Simulation summary

We ran B3LYP on O substituting for F (site 1 of 3) in CuZnF5 [C2/c] (1 in 20) (remark: not the ground state) and found that its theoretical occupied-unoccupied gap is 2.278 eV, its net spin magnetic moment per cell is 9 μ_B and its largest on-site spin moment is 1.282 μ_B.
We ran r²SCANh on Ag incorporated on the Cu sublattice in CuInSi2O6 [R3] (1 in every 4 substituted) and found that its theoretical occupied-unoccupied gap is 1.429 eV.
When Fe incorporated on the Ga sublattice (site 1 of 6) in InGa6P3As4 [R3m] (1 in every 18 substituted) is calculated with HSE06, the theoretical occupied-unoccupied gap is 0.870 eV, the net spin magnetic moment per cell is 5 μ_B and the largest on-site spin moment is 3.824 μ_B.
When Fe incorporated on the Co sublattice (site 1 of 2) in Co3B2O6 [Pnnm] (1 in every 12 substituted) is calculated with r2SCAN (remark: not the ground state), the theoretical occupied-unoccupied gap is 0.447 eV.
When Sn incorporated on the In sublattice (site 1 of 2) in In2AlAs3 [P63mc] (1 in every 16 substituted) is calculated with PBEsol, the theoretical occupied-unoccupied gap is 0.000 eV.
When VB2F8 [C2/m] is calculated with HSE06+D3(BJ), the theoretical occupied-unoccupied gap is 5.138 eV and the largest on-site spin moment is 2.736 μ_B.
When W incorporated on the Sc sublattice in hexagonal delafossite ScCuO2 (1 in every 8 substituted) is calculated with WC, the theoretical occupied-unoccupied gap is 0.457 eV.
When TaTe4 [P4/mcc] is calculated with PBEsol, the theoretical occupied-unoccupied gap is 0.000 eV.
We ran LDA on LiPb11Cd4Te16 [Cm] and found that its theoretical occupied-unoccupied gap is 0.000 eV.
We ran optPBE-vdW on Li2FeBr4 [Cmmm] and found that its theoretical occupied-unoccupied gap is 0.000 eV.
When ScPoBr [Pmmn] is calculated with SG4, the theoretical occupied-unoccupied gap is 0.067 eV.
When Sb incorporated on the Cd sublattice in Ag2CdSiSe4 [I-42m] (1 in every 4 substituted) is calculated with HSE06, the theoretical occupied-unoccupied gap is 0.000 eV.
We ran HSE06 on a neutral native Zn interstitial in HgZn5Te6 [P-4m2] (24 atoms per supercell) and found that its theoretical occupied-unoccupied gap is 0.190 eV.
We ran LDA on P incorporated on the O sublattice in Ba3SnO [Imma] (25% P doping) and found that its theoretical occupied-unoccupied gap is 0.000 eV.
We ran r2SCAN on In incorporated on the Si sublattice in Ge5Si [P31m] (1 in every 6 substituted) and found that its theoretical occupied-unoccupied gap is 0.000 eV.
When I incorporated on the Se sublattice (next to 3 Cd and 1 Hg) in Cd4Hg3S5Se2 [Cm] (1 in every 6 substituted) is calculated with r2SCAN, the theoretical occupied-unoccupied gap is 0.000 eV.